[HSE06 on r²SCAN geometries] amorphous oxide with a metal composition of In:Ga:Zn = 5:1:3, O atom (bonded to 4 In; 3.09 Å from the defect) at an O vacancy holding one H (charge +1; as H on metal; the missing O was bonded to 2 In and 2 Zn; nearest metals In at 1.9 Å, Zn at 2.0 Å, Zn at 2.4 Å, In at 2.6 Å and Ga at 3.5 Å) (remark: such values missed their lab check; a learned potential made the glass): oxygen-17 quadrupolar coupling C_Q = 2.19 MHz
[a mean-field microkinetic model on RPBE//rev-vdW-DF2 (worse than guessing on published processes)] Mo thermal ALD on the Mo(110) surface with Mo(acac)3 as the precursor and (CH3)3CNH2 as the co-reactant, doses: 10 Pa for 2 s then 100 Pa for 10 s, with 5 s purges, acac: acetylacetonate (remark: this model missed its lab check; the precursor already loosens a ligand as it lands; the model has no sink for the precursor's carbon, so any that stays limits growth; no growth of Mo, with solid C favoured; that may be false, as this functional puts deposition too far uphill): net number of Mo atoms deposited per unit area per cycle at 200 °C = 0.00 atoms/nm²
[TASK on r²SCAN+rVV10 geometries] a shorted capacitor of polar (Pca21) ZrO2 (001) between Ti-ended TiN(111) electrodes, 8 cation planes thick, rock-salt TiN strained to fit the film, abrupt single-domain model, polarization counted from cubic fluorite, with 1 O added for each outermost cation at its top interface, polarized toward the top interface (remark: not checked against measurements): normal component of the electric field within the film (negative if directed against the polarisation) = 1.4 MV/cm
[harmonic transition-state theory on r²SCAN+rVV10//rev-vdW-DF2] the reaction cyclo[CH(O)CHCHCHCH]* → (Cp)* + O* on Rh(111) precovered with 9.9 O per nm², 1.01 nm² cell (remark: the same calculation in rev-vdW-DF2 missed its lab check on clean surfaces' barriers; the layer rearranges into a higher form than its reference, and a lower one may exist; the search may have missed a lower arrangement of the layer; the slab's lower magnetic state isn't used): log₁₀(k_−1/s⁻¹), reverse step, per site with θ = 1 for each reacting adsorbate, T = 300 °C = -3.7
[DFT-r2SCAN] amorphous indium gallium oxide with an atomic In:Ga ratio of 1:5, Ga atom (bonded to 5 O; 2.41 Å from the defect) at an O vacancy with two H 4.0 and 5.8 Å away (charge +2; as one H on metal and a hydroxyl; the missing O was bonded to 3 Ga; the metals nearest to the vacant site are Ga at 2.1 Å, Ga at 2.2 Å, Ga at 2.6 Å, Ga at 2.8 Å and Ga at 3.0 Å) (remark: such values missed their lab check; a learned potential made the glass; includes a lasting rearrangement of the glass): ⁷¹Ga NMR quadrupolar coupling parameter C_Q = -16.1 MHz, EFG asymmetry parameter η = 0.66
[HSE06-D3(BJ)//r²SCAN+rVV10] α-cristobalite SiO2(101) surface with 2.4 trimethylsiloxy groups/nm² and 2.4 OH/nm², etch step (*O)Si(CH3)3 + HF(g) + NH3(g) → (*O)SiF(CH3)2 + CH4(g) + NH3(g) (HF replacing CH3, with NH3 as the proton's relay), 1.63 nm² cell (remark: not checked against measurements; a proton is already shared or passed in the adsorbed state): total co-adsorption energy of the two molecules in the initial state, negative for binding = -1.42 eV
[r²SCAN ΔSCF on HSE06 geometries] SiO2 on the polar faces of GaN, Ga atom (bonded to 1 H at 1.54 Å and 3 N at 1.96 to 2.01 Å; bonded to the added H; 0.6 Å into the GaN from the interface at the Ga face (0001) of GaN) at an O vacancy with added H (charge -1; 0.9 Å into the amorphous SiO2 from the interface at the Ga face (0001) of GaN) in a stack (remark: atoms' shifts narrowly missed their lab check; one small model of the interface; atoms move off their sites): Ga 2p core-level shift (CLS) from the mean binding energy inside the GaN in the absence of the defect = -0.87 eV
[TASK on r²SCAN geometries] oxygen-doped GaAlAs2 (P-4m2) with [O_As] = 1.4×10²¹ cm⁻³ (6.25% of that sublattice), ordered alloy, periodic array of neutral dopants, at the undoped r2SCAN lattice, site symmetry mm2, no spin-orbit coupling (remark: not checked against measurements; another form is close in energy, and other methods may prefer it; the conduction band edge is ill-defined): shift on doping of the fourth-lowest level into which the conduction band edge splits (majority spin) = 0.622 eV, spectral weight of the fourth-lowest level into which the conduction band edge splits (majority spin) = 23 %
[r²SCAN ΔSCF on r²SCAN+rVV10 geometries] adsorbate-free Cu(111), surface Cu atom (bonded to H and 9 Cu; level with the adsorbate-free surface's top heavy atom; one of 3 alike) beside the adsorbed product of the step SiHMe3 → SiMe3* + H*, coverage 1.14 per nm² (remark: its lab check passed, but had no case like this; the product may have lower forms): Cu 2p3/2 binding energy (referenced to the Fermi level, calibrated to one measured line) = 932.72 eV, binding energy offset of the copper 2p3/2 photoemission peak from the substrate's own peak = -0.08 eV, Cu 2p3/2 core-level shift excluding final-state screening, relative to the same line of the substrate = -0.15 eV, final-state term of ΔE_B(Cu 2p3/2) relative to the substrate peak = 0.07 eV
[DFT-HSE06] rocksalt MgO, vanadium-for-Mg substitution, charge +2, spin 1/2, about D4h symmetry, nucleus: O with 1 V at 1.99 Å and 5 Mg at 2.13 to 2.27 Å, 1.99 Å from the atom with the most spin, mean of 4 alike: ¹⁷O HFC principal value A_ii (lowest in magnitude) = 5.15 MHz, ¹⁷O principal hyperfine coupling constant (middle by magnitude) = 5.78 MHz, ¹⁷O A-tensor eigenvalue of largest magnitude = -10.2 MHz, A_iso^core(¹⁷O) = 1.89 MHz
[RPBE at r²SCAN's lattice] sapphire (Al2O3), Si–O complex (Si_Al–O_i), charge +1, C1 symmetry: average Si–O bond length over 2 bonds to the defect Si = 1.689 Å, O-O bond distance at the defect site = 1.424 Å
[HSE06 on r²SCAN+rVV10 geometries] antipolar orthorhombic (Pbca) ZrO2, clamped to the polar phase's (011) plane at +3% biaxial strain, in its own lowest orientation (remark: not checked against measurements): HOMO energy relative to the polar Pca2_1 film, anion-aligned = -0.04 eV, conduction-band offset relative to the polar Pca21 film (anion-aligned) = -0.25 eV
[DFT-PBEsol] polar orthorhombic ZrO2 with Ti substituting for 12.5% of the cations, (001) film at +2% biaxial strain, one quasi-random Zr28Ti4O64 cell, uniform polarization reversal with oxygen crossing the cation planes, through Pbcm (remark: not checked against measurements): ferroelectric switching barrier = 135.2 meV per formula unit, energy of the switched state relative to the initial state, with the dopant sites unchanged = 0.1 meV per formula unit, spontaneous polarization P_s (half the switched charge along c) = 81.3 μC/cm2
[DD-r²SCAN + one-dimensional multiphonon theory with HSE06 coupling] wurtzite GaN (P63mc), F on N's site next to S on N's site, net spin 0 μB at charge +3 and 1 μB at charge +2, in a metastable form at charge +3 (remark: one charge is never the lowest (negative U); the pair isn't bound at some charges; one vibration describes it poorly; the repulsion is overstated; such values missed their lab check badly, and real capture can be far faster): hole-capture cross section of the +2 charge state at 300 K, direct multiphonon process = 1.8e-21 cm²
[RPBE on rescaled r²SCAN geometries] Ni2Al3 (P-3m1), interstitial F, most stable site, F next to 2 Al, host Ni displaced off the lattice sites, F taken from F2 gas (remark: not checked against measurements): heat of solution without zero-point correction = -2.14 eV, solution energy with zero-point vibrational energy (ZPVE) evaluated at the r2SCAN level = -2.11 eV
[ωB97M-V//r²SCAN+rVV10] F-covered bixbyite Y2O3(111) with 3.1 F atoms per nm², ligand transfer F* + SiCl2(CH3)2 → Cl* + SiFCl(CH3)2, which hands Cl to a top Y atom (originally bonded to 3 O and 3 F), 1.94 nm² cell (remark: not checked against measurements; the reagent may bind far more strongly at the surface's O): adsorption energy of the unreacted molecule (negative = exothermic) = -0.81 eV
[RPBE on r²SCAN geometries] added Pt atom in a-Ru72B28, relaxed from the largest voids, mean over sites (remark: not checked against measurements; a learned potential made the glass): solution energy referenced to bulk Pt = 0.79 eV
[r²SCAN + T-matrix] cubic diamond (C), Ir on a lattice site (IrC), charge +1 (remark: not checked against measurements): lowest resonance frequency of phonon scattering from scattering phase shifts, sharp and broad resonances alike = 5.0 THz
[PBEsol on HSE06 geometries] 3C-SiC (F-43m, #216), B–vacancy complex (BSi–VSi), 3C polytype, charge -1, spin 1, about Cs symmetry, nucleus: C with 3 Si at 1.84 Å, with the most spin (remark: the ground state is unsure; may be spin-contaminated): carbon-13 contact hyperfine coupling = 45.5 MHz, axial component b of the carbon-13 hyperfine tensor (A∥ = a + 2b) = 23.7 MHz, N↑ − N↓ in the atom's Voronoi cell = 0.556 electrons
[harmonic transition-state theory on optB88-vdW//rev-vdW-DF2] reaction AlH3(N(CH3)3)* → AlH2(N(CH3)3)* + H* on Al-terminated θ-CuAl2(001) precovered with 2.2 hfac per nm², 1.83 nm² cell, hfac: hexafluoroacetylacetonate (remark: the same calculation in rev-vdW-DF2 missed its lab check on clean surfaces' barriers; the layer has a lower arrangement that the search missed; counts from the reactant's rearranged layer; the top may be too high, as its layer is in a higher form than the reactant's; the search may have missed a lower arrangement of the layer; may be too fast, as any rise to the separated fragments isn't counted): log10(reaction probability per collision from the gas) at 300 °C, site blocking by the layer ignored = 0.0
[r²SCAN on r²SCAN+rVV10 geometries] bare Al(111), Cl atom (bonded to W, and to Al of the surface; one of 4 alike) of intact adsorbed WCl5, coverage 0.91 per nm² (remark: may be in another magnetic state): ground-state QTAIM charge of Cl = -0.74 e, q_Bader(Cl) with the core hole (hole charge included) = -0.11 e, increase in the adsorbate's Bader electron population with the core hole (an overestimate of the charge transfer) = 0.59, peak-to-peak variation of the initial-state chlorine 2p3/2 shift among like atoms = 0.26 eV
[DD-r²SCAN] BN (F-43m), interstitial N, net spin 1 μB at charge 0 and 0 μB at charge -1: (0/-) level relative to the valence band maximum = 3.71 eV, (0/-) level's depth below the conduction band minimum = 2.97 eV
[HSE06 on r²SCAN geometries] amorphous In-Ga-Zn oxide (In:Ga:Zn = 10:1:1), O atom (bonded to 3 In and 1 Zn at 1.95 to 2.29 Å), defect-free, quenched sample 6 (remark: such values missed their lab check; a learned potential made the glass): oxygen-17 quadrupolar coupling C_Q = -1.33 MHz
[DFT-r2SCAN] InGaZnO4 (amorphous, quench rate = 3 K/ps), O atom (bonded to 3 In and 1 Ga; 2.72 Å from the defect) at an O vacancy with one H 3.7 Å away (charge -1; as H on metal; the missing O was bonded to 1 In, 1 Ga and 2 Zn; the metals nearest to the vacant site are Ga at 1.2 Å, Ga at 1.7 Å, Ga at 2.8 Å, Zn at 3.0 Å and In at 3.3 Å) (remark: such values missed their lab check; a learned potential made the glass; it may ionize in a larger cell; metals trap two of the electrons, and in HSE06 such forms are almost never as stable as charge +1; the sign means little, as η is near 1): oxygen-17 quadrupolar coupling C_Q = 1.90 MHz, EFG asymmetry parameter η = 0.98
[optB88-vdW//rev-vdW-DF2] CH3NCH* → CH2NCH* + H* on Si-terminated IrSi(011) (b < a < c) with 7.6 Si nm⁻² preadsorbed, 1.57 nm² cell (remark: not checked against measurements): reaction energy at infinite separation of the adsorbed species = 0.30 eV
[r²SCAN+rVV10 on rescaled r²SCAN geometries] hexagonal NbN (P-6m2, #187), interstitial Cl atom (Cl_i), Cl takes a site of N and pushes that atom out, under 1 bar of Cl2, if no compound forms (remark: not checked against measurements; the small cell strains the interstitial, raising its energy): base-10 logarithm of the solid solubility of chlorine at 100 °C in atoms per matrix atom = -112.8, base-10 logarithm of the solid solubility of chlorine at 400 °C in atoms per matrix atom = -64.6, base-10 logarithm of the solid solubility of chlorine at 800 °C in atoms per matrix atom = -42.2
[HISS] regular Si atom (as a self-trapping site) near the interface of HfO2/SiO2 on Si(110), 2.4 Å into the amorphous SiO2 from interface 1, the upper (110) face of Si against SiO2, at a site bonded to 4 O, Fermi level at the VBM of Si (remark: one site in one model; not checked against measurements): formation energy relative to the as-built neutral site at charge 0 = 0.00 eV
[harmonic transition-state theory on optB88-vdW//rev-vdW-DF2] dissociation of adsorbed SiH into adsorbed H and Si on Ir(100) (remark: the same calculation in rev-vdW-DF2 missed its lab check on barriers): log10 of the forward rate constant in s⁻¹ at 200 °C = 4.8, log10 of the forward rate constant in s⁻¹ at 300 °C = 6.2, log10 of the forward rate constant in s⁻¹ at 400 °C = 7.3, log₁₀(k_−1/s⁻¹), reverse step, per site with θ = 1 for each reacting adsorbate, T = 300 °C = 5.1
[RPBE//rev-vdW-DF2] MoH2Cp2 adsorbed on Si-terminated tetragonal MoSi2(112) precovered with 3.0 (Cp) per nm², 1.65 nm² cell (remark: the same calculation in rev-vdW-DF2 missed its lab check on clean surfaces; an adsorbed state may be short-lived; the search may have missed a lower arrangement of the layer; it binds differently on the clean surface): weakening of adsorption relative to the clean surface (positive if weaker) = 1.41 eV
[DFT-r2SCAN] F diffusion along the coincidence interface of Rh(111) with β-Si3N4(0001), matched at 25:3 surface cells, rotated by 30°, Si3N4 strained by 2% and 2% (remark: this method missed its lab check; an idealized interface): energy difference between substitutional F and the most stable state of F there = 0.00 eV, energy of substitutional F paired with an Rh-site vacancy, relative to the lowest-energy F state there = 0.03 eV
[optB88-vdW//rev-vdW-DF2] *SiCl2CH3 decomposition to *CH3 + *SiCl2 over the Ni/Si-terminated (010) facet of NiSi (lattice constants b < a < c) (remark: the same calculation in rev-vdW-DF2 missed its lab check): activation energy from the adsorbed reactant = 1.10 eV
[DFT-r2SCAN] amorphous oxide with a metal composition of In:Ga:Zn = 1:4:1, O atom (bonded to 2 In and 1 Ga; 3.74 Å from the defect) at an O vacancy (charge +2; the missing O was bonded to 1 In and 2 Ga; nearest metals Ga at 2.1 Å, In at 2.1 Å, Ga at 2.6 Å, Ga at 3.0 Å and In at 3.5 Å) (remark: such values missed their lab check; a learned potential made the glass): oxygen-17 quadrupolar coupling C_Q = 3.44 MHz, EFG asymmetry parameter η = 0.38